Compound, Case, Method, Remark, C_Q (e²qQ/h) of ¹⁷O [MHz]
amorphous InGaZnO4 of low density (4.75 g/cm³), "O atom (bonded to 3 In and 1 Ga; to 2 In and 1 Ga without the defect; 3.36 Å from the defect) at an O vacancy (charge 0; the missing O was bonded to 3 In; nearest metals In at 1.9 Å, In at 2.1 Å, In at 2.4 Å, Ga at 3.3 Å and Ga at 3.6 Å)", LAK on r2SCAN geometries, such values missed their lab check; a learned potential made the glass, 3.14